DFT results

triclinic AlGa₃S₂Se₄ [P1, no. 1]
functional: PET-MAD-S 1.6 (machine-learned potential)
volume: 24 Å³ per atom

AlB2-type scandium diboride, B-site Cl, site fraction 1/16
functional: SevenNet-0 (machine-learned potential)
substitution energy: 2.5 eV

tetragonal magnesium selenate [I4̄, no. 82], Se-site S, site fraction 1/8
functional: hybrid DFT (HSE06)
calculated widest gap near the Fermi level: 6.145 eV
calculated gap between filled and empty levels: 6.145 eV

tetragonal Ca₃Zn₂Ga [P4/mmm, no. 123]
functional: PET-OMat-S (machine-learned potential)
volume: 25 Å³ per atom

tetragonal YAg₂Al₂ [P4/nmm, no. 129]
functional: PET-OMAD-S (machine-learned potential)
energy of formation: -0.4 eV per atom

tetragonal YRu₂Ga₂C [P4/mmm, no. 123]
functional: DFT (r2SCAN)
lattice constant a: 4.075 Å
lattice constant c: 5.502 Å

monoclinic double perovskite Sr₂ScNbO₆, O-site Cl (site 2 of 3), site fraction 1/24
functional: DFT (r2SCAN)
remark: doubtful: the cells may differ in a second way, such as a distortion that only some of them made, so their differences needn't come from the stated change
calculated widest gap near the Fermi level: 3.408 eV

monoclinic V₃NiIr₂ [C2/m, no. 12]
functional: SevenNet-0 (machine-learned potential)
remark: doubtful: it relaxed to a cell whose proportions differ from the given one's by over 8%
bulk modulus: 206 GPa

trigonal InGaAl₂N₄ [P3m1, no. 156], N-site O (site 7 of 8), site fraction 1/24
functional: r²SCAN+D3(BJ)
calculated widest gap near the Fermi level: 1.071 eV
calculated gap between filled and empty levels: 0.000 eV

monoclinic Ru₆ZnSi₅ [C2/m, no. 12], neutral Zn on the Ru site (next to 6 Ru, 6 Si and 2 Zn), 24-atom cell, μi = μi(pure element)
functional: BEEF-vdW
remark: doubtful: it includes the strain energy of another functional's geometry
defect formation energy: 2.3 eV

4H-silver [P6₃/mmc, no. 194], (112̄0) slab, 8.6-Å-thick slab
functional: hybrid DFT (HSE06)
remark: doubtful: it includes the strain energy of another functional's geometry
surface energy: 0.8 J/m²
experiment: Ag (Fm-3m): mean surface energy 1.13 J/m² (solid-vapor interface)

monoclinic Ba₂CN₂I₂ [C2/m, no. 12], (010) slab, 7.1-Å-thick slab
functional: hybrid DFT (HSE06)
mean distance to the nearest neighbour: 2.248 Å
distance between the film's outermost nuclei: 6.229 Å
shortest distance between two atoms: 1.223 Å